DFT results

formula  symmetry  method  heat of formation [eV per atom]  experiment
HfZr₂Rh  I-42m  r2SCAN  -0.4  -
Mg₂MnO₃  P2/c  HSE06  -2.5  -
BaLa2FeO5  I4/mcm  PBE  -2.7  -
LiYPtSn  F-43m  PBE  -0.9  -
Zr₅Pt₃  P6₃/mcm  PBE  -0.8  -
lead sulphide (PbS)  I4mm  PBE  -0.4  PbS (Fm-3m): formation enthalpy -100 kJ/mol (298 K)
Ca3Zn5Ge  Ima2  r2SCAN  -0.4  -
lead monoselenide (PbSe)  Cmcm  r2SCAN+rVV10  -0.6  PbSe (cubic, Fm-3m): formation enthalpy -103 kJ/mol
chromium(IV) fluoride (CrF₄)  I4₁md  r2SCAN+U  -2.6  CrF4 (phase not stated): formation enthalpy -286.5 kcal/mol, or -2.485 eV/atom (298 K)
NbW3B4  P4/mmm  r2SCAN  -0.3  -
CoRuO₄  Cmmm  r2SCAN  -1.2  -
YZrF₇  P2₁/m  PBE  -3.9  -
NH₄SF₃  P1  r2SCAN+rVV10  -1.0  -
CsICl₄  I4/mcm  PBE  -0.9  -
Rb2Te2  I4/mmm  r2SCAN+rVV10  -1.0  -
Zr6RuRhCu  I4cm  r2SCAN  -0.4  -